First-principles data

Calculations on substitutional titanium on the indium site in ZB InP with r²SCAN+rVV10 with HSE06 band edges yield an emission width at 300 K (hole capture at charge 0) of 0.21 eV.
Calculations on an antimony antisite on the indium site in InSb2S4Cl (C2/m) with r²SCAN+rVV10 with HSE06 band edges (remark: further charges may be stable) yield an emission width at 300 K (electron capture at charge +2) of 0.45 eV.
Calculations on interstitial molybdenum in WMoS4 (Amm2) with r²SCAN+rVV10 with HSE06 band edges yield an emission width at 300 K (hole capture at charge 0) of 0.21 eV.
With r²SCAN with HSE06 band edges, we obtain for interstitial aluminum in BaAl4S7 (Pmn21) (remark: further charges may be stable) an emission width at 300 K (hole capture at charge +1) of 0.48 eV.
With r²SCAN with HSE06 band edges, we obtain for F vacancy in K2AlF5·H2O (Cmcm) (site 8e at 0.2 0 0) an emission width at 300 K (hole capture at charge 0) of 0.97 eV.
With r²SCAN with HSE06 band edges, we obtain for substitutional chlorine on the oxygen site in Sr3WO6 (R-3) (crystallographic site 18f, atomic coordinates (0.03, 0.18, 0.41)) (remark: further charges may be stable) an emission width at 300 K (hole capture at charge 0) of 0.69 eV.
Calculations on interstitial phosphorus in chalcopyrite MgSnP2 with r²SCAN with HSE06 band edges (remark: further charges may be stable) yield an emission width at 300 K (hole capture at charge -1) of 0.30 eV.
With r²SCAN with HSE06 band edges, we obtain for a cobalt vacancy in shandite-type Co3InSnS2 (remark: further charges may be stable) an emission width at 300 K (hole capture at charge -1) of 0.19 eV.
Calculations on O vacancy in Sr2RhSbO6 (P21/c) (site 4e at 0.25 0.72 0.46) with r²SCAN with HSE06 band edges (remark: further charges may be stable) yield an emission width at 300 K (hole capture at charge -1) of 0.32 eV.
With r²SCAN+rVV10 with HSE06 band edges, we obtain for interstitial tellurium in rock-salt SrTe an emission width at 300 K (electron capture at charge +1) of 0.28 eV.
Calculations on substitutional cobalt on the gallium site in GaAl3O6 (R-3) with r²SCAN with HSE06 band edges yield an emission width at 300 K (electron capture at charge +1) of 0.66 eV.
With r²SCAN with HSE06 band edges, we obtain for B on Si's site in Si2ON2 (Cmc21) (remark: further charges may be stable) an emission width at 300 K (electron capture at charge 0) of 0.77 eV.
With r²SCAN with HSE06 band edges, we obtain for a tantalum antisite on the aluminum site in AlTaO4 (I41md) an emission width at 300 K (hole capture at charge +1) of 0.71 eV.
With r²SCAN with HSE06 band edges, we obtain for substitutional nitrogen on the oxygen site in Ba2ZnGe2O7 (P-421m) (Wyckoff 2c, x = 0, y = 0.5, z = 0.84) an emission width at 300 K (electron capture at charge 0) of 0.65 eV.
With r²SCAN with HSE06 band edges, we obtain for interstitial indium in In2MoO6 (P42/mnm) (remark: further charges may be stable) an emission width at 300 K (hole capture at charge +2) of 0.54 eV.
Calculations on substitutional phosphorus on the silicon site in gittinsite (CaZrSi2O7) with r²SCAN with HSE06 band edges yield an emission width at 300 K (hole capture at charge 0) of 0.76 eV.
Calculations on substitutional phosphorus on the silicon site in Zn2Si2SbAs3 (C2) with r²SCAN with HSE06 band edges yield an emission width at 300 K (hole capture at charge 0) of 0.24 eV.
Calculations on substitutional chlorine on the oxygen site in LiScO2 (I41/amd) with r²SCAN with HSE06 band edges (remark: further charges may be stable) yield an emission width at 300 K (hole capture at charge 0) of 0.64 eV.
Calculations on substitutional erbium on the copper site in Cu2Al2Te3Se (C2) with r²SCAN+rVV10 with HSE06 band edges (remark: further charges may be stable) yield an emission width at 300 K (electron capture at charge +2) of 0.35 eV.
Calculations on a lithium vacancy in beta-Li3TaO4 (C2/c) (crystallographic site 8f, atomic coordinates (0.19, 0.12, 0.89)) with r²SCAN with HSE06 band edges yield an emission width at 300 K (electron capture at charge 0) of 0.81 eV.
Calculations on substitutional selenium on the oxygen site in ZnInGaO4 (R3m) (3a site at (0, 0, 0.36)) with r²SCAN with HSE06 band edges (remark: further charges may be stable) yield an emission width at 300 K (electron capture at charge +1) of 0.51 eV.
Calculations on a lithium vacancy in LiZn(CO3)(OH) (Pmn21) with r²SCAN with HSE06 band edges (remark: further charges may be stable) yield an emission width at 300 K (electron capture at charge 0) of 0.89 eV.
With r²SCAN with HSE06 band edges, we obtain for an oxygen vacancy in Y3O4Br (Cmcm) (Wyckoff 4c, x = 0, y = 0.57, z = 0.25) an emission width at 300 K (hole capture at charge +1) of 0.60 eV.
Calculations on substitutional nitrogen on the oxygen site in SrGa2Ge2O8 (P21/c) (at (0.26, 0.63, 0.0) on a 4e lattice site) with r²SCAN with HSE06 band edges yield an emission width at 300 K (hole capture at charge -1) of 0.71 eV.